Li12UN6 (R-3) was studied in DFT (r2SCAN), where its mean Bader atomic volume of lithium equals 3.4 Å3, its mean Bader atomic volume of uranium equals 15.2 Å3 and its mean Bader atomic volume of nitrogen equals 24.0 Å3.
Within DFT (r2SCAN), Sr2LaIn (P4mm) is found to have an absorption cross section per particle volume (C_abs/V) for a small sphere immersed in water, 400 to 700 nm of 35 μm²/μm³ and an absorption cross section per particle volume (C_abs/V) for a small sphere immersed in water, 700 to 1350 nm of 5.8 μm²/μm³.
Zr2Ni (C2/m) was studied in DFT (r2SCAN), where its L* equals 81, its CIE 1976 a* coordinate equals -2, its CIELAB b* (+ yellow, − blue) equals 3 and its chroma C* equals 4.
LuZn3P3 (P6_3/mmc, hexagonal) was studied in DFT (r2SCAN), where its P 3p-band center vs. VBM (occupied states) equals -3.30 eV.